First-principles data

Compound  Method  Remark  Migration barrier of the Ge_Al–V_Al complex in the [11̄0] direction [eV]  Migration barrier of the Ge_Al–V_Al complex in the [114̄] direction [eV]  Germanium interstitial or interstitialcy migration barrier in the [11̄0] direction [eV]  Germanium interstitial or interstitialcy migration barrier in the [114̄] direction [eV]
Ge migration along the Σ9 (221)[11̄0] symmetrical tilt grain boundary in fcc Al  DFT-PBEsol  the same calculation in r2SCAN missed its lab check  0.17  0.38  0.33  0.62